Computed values

Task: estimate the PET-OMat-S+D3(BJ) (machine-learned potential) result for B5 N6 Sc1 (P-62m, hexagonal).
Answer: softest optical mode frequency at q = 0 (negative if unstable) -337.9 cm^-1

Task: estimate the PBE+D3(BJ) result for diantimony tritelluride (R-3m, rhombohedral) (+1.5% uniaxial deformation along [11-20]).
Answer: softest optical mode frequency at q = 0 (negative if unstable) 52.07 cm^-1